Simulation summary

At the r²SCAN+rVV10 level, C4H10I3NZr (P-1) shows an average Bader charge of N of -1.24 e, an average Bader charge of H of 0.02 e, an average Bader charge of Zr of 2.11 e, an average Bader charge of C of 0.16 e and an average Bader charge of I of -0.57 e.